First-principles data

The neutral point defect P_Mn (site 2 of 2) in ordered MnP0.5As0.5 (space group Pmn21, #31) (cell size N_atoms = 32) was studied in r2SCAN, where its density of states within about 0.4 eV of the Fermi energy equals 0.548 states/eV per atom, its electron spin polarization in an energy window around E_F equals -20.91 %, its cell spin magnetic moment equals 24.38 μB and its maximum spin magnetic moment on a single atom equals 2.378 μB.
Sc3AgIn2 (space group P-3m1, #164) was studied in r2SCAN+rVV10, where its density of states within about 0.4 eV of the Fermi energy equals 0.733 states/eV per atom.
Within HSE06, the point defect Nb_Sc (9-fold site) in Sc5Si2Sb (space group Fmmm, #69) (1 of 20 replaced) is found to have a density of states within about 0.4 eV of the Fermi energy of 0.760 states/eV per atom.
The point defect Te_Se in V2Se (space group P4/nmm, #129) (1 of 8 replaced) was studied in HSE06+D3(BJ), where its density of states within about 0.4 eV of the Fermi energy equals 0.568 states/eV per atom.
RhPt4Cu7 (space group P-3m1) was studied in HSE06, where its density of states within about 0.4 eV of the Fermi energy equals 0.370 states/eV per atom, its isotropic shear modulus μ (Hill approximation) equals 77.48 GPa, its Young's modulus (Voigt–Reuss–Hill average) equals 204.7 GPa, its elastic stiffness constant C11 equals 356.9 GPa, its elastic stiffness constant C12 equals 129.4 GPa and its elastic stiffness constant C13 equals 116.6 GPa.
A neutral Ti-on-P antisite in TiPt5P (space group P4/mmm) (28-atom cell) was studied in PBEsol, where its density of states within about 0.4 eV of the Fermi energy equals 0.547 states/eV per atom.
Within HSE06, TiCrC2 (space group P63/mmc, #194) is found to have a density of states within about 0.4 eV of the Fermi energy of 0.089 states/eV per atom.
Zr3Nb3C2N4 (space group P4mm, #99) was studied in HSEsol, where its density of states within about 0.4 eV of the Fermi energy equals 0.293 states/eV per atom.
Within AM05, Ti4Ir7Ge6 (space group Im-3m, #229) (remark: doubtful: the average over energy may be far from the value at the Fermi level itself, and can even change the other way) is found to have a density of states within about 0.4 eV of the Fermi energy of 0.789 states/eV per atom.
The point defect Hg_Al in Pt7Al (space group Fm-3m, #225) (1 of 4 replaced) was studied in r2SCAN, where its density of states within about 0.4 eV of the Fermi energy equals 0.947 states/eV per atom.
The point defect Zn_Ga in InGeGaTe3 (space group P3m1, #156) (1 of 4 replaced) was studied in HSEsol, where its density of states within about 0.4 eV of the Fermi energy equals 0.307 states/eV per atom.
The neutral point defect Ba_i in Ba4SbS2 (space group P21/m, #11) (cell size N_atoms = 28) was studied in r2SCAN, where its density of states within about 0.4 eV of the Fermi energy equals 0.519 states/eV per atom.
The neutral point defect Vac_Rh in CrRh2Se4 (space group P-1, #2) (cell size N_atoms = 28) was studied in EV93, where its density of states within about 0.4 eV of the Fermi energy equals 0.346 states/eV per atom, its electron spin polarization in an energy window around E_F equals 1.88 %, its cell spin magnetic moment equals 0.325 μB and its maximum spin magnetic moment on a single atom equals 3.079 μB.
A neutral Sc interstitial in Sc3Cu6Ga5 (space group C2/m) (28-atom cell) was studied in HSE06, where its density of states within about 0.4 eV of the Fermi energy equals 0.332 states/eV per atom.
Within HSE03, the neutral point defect Si_As in MgRh6SiAs3 (space group P-6m2, #187) (cell size N_atoms = 33) is found to have a density of states within about 0.4 eV of the Fermi energy of 0.337 states/eV per atom.
Within PBEsol, ZrMnIr (space group C2/m, #12) is found to have a density of states within about 0.4 eV of the Fermi energy of 0.937 states/eV per atom and a maximum spin magnetic moment on a single atom of 2.133 μB.
La9AlSn2 (space group P4/mmm, #123) was studied in HSE06, where its density of states within about 0.4 eV of the Fermi energy equals 0.987 states/eV per atom.
CrPdAs (space group Pnma) was studied in LDA, where its density of states within about 0.4 eV of the Fermi energy equals 0.448 states/eV per atom, its electron spin polarization in an energy window around E_F equals 51.94 % and its maximum spin magnetic moment on a single atom equals 2.993 μB.
Within HLE17, the neutral point defect C_i in HfWMo2Si8 (space group Cmmm, #65) (cell size N_atoms = 24) is found to have a density of states within about 0.4 eV of the Fermi energy of 0.289 states/eV per atom.
Within PBEsol, the neutral point defect Vac_In in In3BN4 (space group P-43m, #215) (cell size N_atoms = 64) is found to have a density of states within about 0.4 eV of the Fermi energy of 0.258 states/eV per atom.
The point defect Ge_Al (8-fold site) in Ca3Ag2Al9 (space group C2/m, #12) (1 of 18 replaced) was studied in HSE06, where its density of states within about 0.4 eV of the Fermi energy equals 0.257 states/eV per atom.
The point defect Zn_Hg in HgInCl (space group I4/mmm, #139) (dopant: Zn, 10%) was studied in HSE06 (remark: doubtful: the k-mesh, or the interpolation on it, may be too coarse), where its density of states within about 0.4 eV of the Fermi energy equals 0.085 states/eV per atom.
Within PBEsol+SOC, Cr3Pd (space group Pm-3n, #223) is found to have a density of states within about 0.4 eV of the Fermi energy of 1.347 states/eV per atom.
VMo5Ge2 (space group P-4m2, #115) was studied in PBEsol, where its density of states within about 0.4 eV of the Fermi energy equals 0.505 states/eV per atom.
Ag substituting for Au in Nb6RuAu (space group Pm-3) (1 in 4) was studied in r2SCAN+SOC, where its density of states within about 0.4 eV of the Fermi energy equals 0.761 states/eV per atom.
The neutral point defect Sn_Rh (site 1 of 3) in Sr2Rh4Ga3Sn (space group P-4m2, #115) (cell size N_atoms = 30) was studied in optB88-vdW, where its density of states within about 0.4 eV of the Fermi energy equals 0.516 states/eV per atom.
The point defect Sb_In in Cu3Au-type Pt3In (1 of 8 replaced) was studied in OFR2, where its density of states within about 0.4 eV of the Fermi energy equals 0.640 states/eV per atom.
Within r2SCAN, Co2Hf3Ge4 (space group C2/m) (remark: doubtful: a missing or small moment may come from starting with too little spin, or none) is found to have a density of states within about 0.4 eV of the Fermi energy of 0.531 states/eV per atom.
Within GAM, the point defect C_N (site 3 of 8) in Hf3Zr2V3N8 (space group R3m, #160) (dopant: C, 12.5%) (remark: doubtful: the cell's symmetry or starting geometry may have kept it from a lower structure) is found to have a density of states within about 0.4 eV of the Fermi energy of 0.580 states/eV per atom.
Within BEEF-vdW, the neutral point defect Ta_Rh in TaRu2Rh (space group P4/mmm, #123) (cell size N_atoms = 32) is found to have a density of states within about 0.4 eV of the Fermi energy of 0.934 states/eV per atom.
Within vdW-DF3-opt2, a neutral La vacancy (next to 2 O) in La4In2O (space group I4/mmm) (35-atom cell) is found to have a density of states within about 0.4 eV of the Fermi energy of 0.973 states/eV per atom.
Within TASK, Ge substituting for Si in CoAl6Si2 (space group P-62m) (16.7% Ge) is found to have a density of states within about 0.4 eV of the Fermi energy of 0.203 states/eV per atom.